[r2SCAN+rVV10] GaAl3Sb4 (P-43m), (210) surface, ending in half a plane of GaAl over 2 Sb, from the bulk band edges: conduction band minimum below the vacuum level = 4.1 eV
[DD-RSH-CAM] Y2OS2 (P21/c), oxygen vacancy (VO) (remark: further charges may be stable): double donor level (2+/1+) above Ev = 2.10 eV, double donor level (2+/1+) below Ec = 1.95 eV, donor level (1+/0) above Ev = 2.90 eV, donor level (1+/0) below Ec = 1.14 eV
[HSE] CaPdPt2O6 (Cmmm), (131) slab, outermost layer O, subsurface CaPtO2, from the bulk band edges: conduction band minimum below the vacuum level = 4.5 eV
[r2SCAN+rVV10 with HSE06 band edges] Bi3GaS6 (Cmc21), substitutional tin on the bismuth site (SnBi), 8b site (0.19, 0.4, 0.07), under growth conditions most favorable to the defect: defect formation energy at mid-gap = 0.61 eV
[r²SCAN] alpha-AlF3 (R-3c): formation enthalpy = -3.9 eV per atom [experimental value: formation enthalpy -1504 kJ/mol (298 K)]
[PBE0] hafnon (hafnium silicate), substitutional titanium on the hafnium site adjacent to a silicon vacancy (TiHf–VSi) (remark: Ti_Hf–v_Si(0) can rearrange into a lower defect; the host may rearrange around Ti_Hf–v_Si(0); Ti_Hf–v_Si can rearrange into a lower defect): metastable acceptor level (0/1-) above Ev = 2.32 eV
[r2SCAN with HSE06 band edges] Ga2GeO5 (Pnnm), O vacancy, site 4g at 0.07 0.14 0 (remark: further charges may be stable; The perfect crystal gains by a distortion that a defect or a carrier set off in another calculation, so it is probably unstable at 0 K, and these numbers are for the undistorted form): zero-phonon line energy E_ZPL for capture of a hole by the defect with charge 0 = 3.16 eV, relaxation energy for hole capture in charge state 0 = 1.42 eV, average phonon energy ⟨ħω⟩ for hole trapping at a defect of charge 0 = 47 meV, S (Huang–Rhys, lower bound) for h⁺ capture at q = 0 = 30.2, crossing-point barrier for nonradiative multiphonon hole capture by the center in charge state 0 = 0.53 eV, emission maximum assuming radiative hole capture by a center of charge 0 = 1.74 eV
[r²SCAN] Ni3Sn-type La3Al (P63/mmc), neutral Al vacancy, Al-rich: unrelaxed formation energy E_f = 2.77 eV
[r²SCAN] ordered Ga0.25Al0.75P (P-43m), neutral gallium vacancy (VGa), Ga-rich growth conditions: E_form = 5.0 eV
[r2SCAN+rVV10] ordered Ga0.5Al0.5F2 (C2/m): calculated bandgap in the monolayer limit = 4.85 eV, calculated minimum vertical band gap of the free-standing layer = 5.05 eV
[HSE] vacancy-ordered double perovskite cesium tellurium iodide, iodine vacancy (VI): donor level (1+/0) above Ev = 0.96 eV, donor level (1+/0) below Ec = 0.81 eV, acceptor level (0/1-) above Ev = 1.54 eV, acceptor level (0/1-) below Ec = 0.23 eV
[r2SCAN with HSE06 band edges] keutschite (AgCu2AsS4), arsenic-on-copper antisite (AsCu), defect formation energy minimized over growth conditions (remark: further charges may be stable): defect formation energy at mid-gap = 2.01 eV